compound, symmetry, system, theory, frequency ω at which the normalized cumulative κL reaches 50% [cm⁻¹], frequency ω at which the normalized cumulative κL reaches 90% [cm⁻¹]
tetragonal CrHfTaO6, P42nm, at 600 K, r2SCAN+U, 71, 207
orthorhombic BaSc2S4, Pnma, at 600 K, r2SCAN, 53, 178
rhombohedral La6TeO12, R-3, at 300 K, r2SCAN, 55, 128
corundum-type In2O3, R-3c, at 600 K, r2SCAN, 59, 173
cubic ScPtBi, F-43m, at 300 K, r2SCAN, 50, 87
NZP-type SrTi4(PO4)6, -, at 300 K, r2SCAN, 122, 389
monoclinic Tb4N2Se3, C2/m, at 300 K, r2SCAN, 50, 140
RhAsS, Pca21, at 300 K, r2SCAN, 89, 155